First-principles data

At the r2SCAN on r2SCAN+rVV10 geometries level, a surface Rh atom (bonded to 9 Rh, and to 2 C of the adsorbate; 0.2 Å above the adsorbate-free surface's top heavy atom) beside the adsorbed product of the step Cu(acac)2 → Cu(acac)* + acac* on adsorbate-free Rh(111) (adsorbate coverage of 1.01 per nm²) (remark: the product may have lower forms) shows a Bader charge of Rh (ground state) of 0.04 e and a Bader charge of Rh (with the core hole, counting its charge) of -0.07 e.
At the r2SCAN meta-GGA level, Rh_i migration in ZrN (Fm-3m) shows a Bader charge of Rh (at the transition state) of -0.21 e, a magnetic moment of Rh (at the transition state) of 0 μB, a relaxation volume (at the transition state) of 24.0 Å³, a shortest Rh-N distance (at the transition state) of 2.09 Å and a shortest Rh-Zr distance (at the transition state) of 2.20 Å.